Simulation summary

[hybrid DFT (HSE06)] alpha-GaN, complex formed by a Ga vacancy and In on the Ga site, charge -1, spin 1, about Cs symmetry, nucleus: Ga with 4 N at 1.92 to 1.95 Å, 1.92 Å from the atom with the most spin, mean of 2 alike: ⁶⁹Ga quadrupole coupling constant = 11.8 MHz, EFG asymmetry parameter η = 0.37, local spin population from Voronoi analysis = -0.005 electrons, atomic s spin population ρ_s (PAW sphere) = -0.006 electrons, N_p↑ − N_p↓ in the atom's PAW sphere = -0.011 electrons, N_d↑ − N_d↓ in the atom's PAW sphere = 0.009 electrons
[hybrid DFT (HSE06)] O-vacancy defect near the interface between Al2SiO5 and GaN(0001), 3.0 Å into the amorphous Al2SiO5 from interface 1, the Ga face, (0001), of GaN against Al2SiO5, at a site bonded to 1 Al + 1 Si, Fermi level at the VBM of GaN, against O2 molecules (remark: one site in one model; includes a wider rearrangement of the stack; not converged with the cell's size; a lower structure may be missing; not checked against measurements): ΔE_f, charge state +2 = 1.05 eV
[r2SCAN on HSE06 geometries] rutile SnO2 (P42/mnm), complex formed by Nb on the Sn site and Ga on the Sn site, +1 charge state, S = 1/2, symmetry close to Cs: total gallium spin population = -0.01 electrons, total niobium spin population = 0.00 electrons, total oxygen spin population = 1.03 electrons, total tin spin population = -0.02 electrons
[r2SCAN+rVV10 with spin–orbit coupling] Al adatom on freestanding 1L β-arsenene (remark: such values missed their lab check): E(+1/0) - E_VBM = 0.75 eV, donor ionization energy (+1/0) = 1.05 eV, ε(+1/0) vs. vacuum = -4.80 eV, acceptor ionization energy (0/-1) = 1.55 eV, E_CBM - E(0/-1) = 0.25 eV, ε(0/-1) vs. vacuum = -4.00 eV
[rev-vdW-DF2//r2SCAN+rVV10] initially bare Si(111), with adatoms and rest atoms (2×2), after adsorbing 5.2 Br per nm², reaction HBr(g) → Br(surface) + 1/2 H2(g), 1.53 nm² cell (remark: r2SCAN+rVV10 missed its lab check on metals; a rebuilt layer, which a real surface needn't reach): mean ΔE_rxn from zero up to this coverage = -1.75 eV
[DFT (r2SCAN)] monoclinic Ga2O3, V_O-mediated S_O diffusion, path: the lowest for long-range travel along one line, charge 0 (remark: a rival form or path lies close; a doubtful electronic state; not checked against measurements): ΔV_m (> 0 if the migration barrier rises under compression) = 5.7 Å3, dE_m/dε for in-plane biaxial strain, (001) plane (ε > 0 in tension) = -166 meV/%, strain sensitivity of the diffusion (migration) barrier, ∂E_m/∂ε, uniaxial stress along [100], tension positive = 1 meV/%
[HISS] O interstitial in an amorphous Ga-Zn mixed oxide (Ga:Zn = 1:2 by moles of metal), site stable as a peroxide at charge 0, O coordinated by Ga (1.94 Å) and Ga (1.94 Å), its partner O by Zn (2.05 Å) and Zn (2.06 Å), with E_F at the CBM and the chemical potential taken from ½O2 (remark: a learned potential made the glass; not checked against measurements, and a related check on crystals missed; a single hole may be bound too weakly; one site in one model): ΔE_f (charge -1) = -0.55 eV
[RPBE//rev-vdW-DF2] N2 adsorbed on the silicon-terminated (112) face of tetragonal WSi2 already carrying 14.5 silicon adatoms per square nanometer, slab cell with a surface area of 1.24 nm² (remark: the same calculation in rev-vdW-DF2 missed its lab check on clean surfaces; the surface itself rearranges; the layer rearranges into a lower form than its reference; an adsorbed state may be short-lived; the search may have missed a lower arrangement of the layer): adsorption energy E_ads (negative = bound) = -0.16 eV, change in adsorbate binding energy from the clean surface (positive = weakened, negative = strengthened) = -0.22 eV
[HSE06 ΔSCF on r2SCAN geometries] 3C-GaP, complex formed by interstitial H and Zn on the Ga site, charge 0, atom: P with 1 H at 1.41 Å and 3 Ga at 2.36 Å, 1.4 Å from the defect (remark: such values missed their lab check, which had only other elements; one k-point can split like atoms by about 0.3 eV): P 2p binding energy shift with respect to the pristine bulk = 0.66 eV
[CCSD(T) with measured sublimation enthalpies and rev-vdW-DF2's formation energy of the solid] reaction 3 MoO2Br2(g) + 7 SiCl4(g) + 11 H2(g) → Mo3Si(s) + 6 SiBrCl3(g) + 10 HCl(g) + 6 H2O(g): enthalpy change of the reaction at 298 K = 0.41 eV
[optB86b-vdW on r2SCAN geometries] TiSi2 (Cmcm), V dissolved, Δμ_i ≤ 0 and vacancy E_f ≥ 0 as the only bounds on the rich limits, no limits from other compounds (remark: not checked against measurements): activation energy for interstitial diffusion at equilibrium under Ti-rich conditions, referenced to the most stable site = 5.06 eV, activation energy for interstitial diffusion at equilibrium under Si-rich conditions, referenced to the most stable site = 5.62 eV
[rev-vdW-DF2] clean (110) surface of molybdenum, band of the symmetric Mo-N stretch of NH bonded to C and two Mo (mixed with the skeletal bend at C bonded to two C, Mo and N; one mode per cell) at the reacting site after the step aniline → NHPh* + H* (aniline dissociates at a bond to H), 1.1 nm² per periodic cell (remark: not checked against measurements; the product may have lower forms): infrared intensity I_⊥ (per cell, field perpendicular to the surface plane) = 0.4 km/mol